DFT results

We ran DFT-HSE06 on a substitutional vanadium dopant in carbon (C) (No. 227) (charge -1, spin 1, about Td symmetry) and found that its total spin population on the C atoms is 0.31 electrons and its total spin population on the V atoms is 1.69 electrons. We ran DD-PBE0 on HSE06 geometries on S on C's site next to vanadium (V, which isn't a vacancy) on Si's site in 4H-SiC (P63mc) (4H polytype, charge 0, spin 3/2, on the quasi-cubic site of C and the quasi-cubic site of Si, about Cs symmetry) and found that its total spin population on the C atoms is 0.31 electrons, its total spin population on the S atoms is 0.07 electrons, its total spin population on the Si atoms is 0.46 electrons and its total spin population on the V atoms is 2.15 electrons.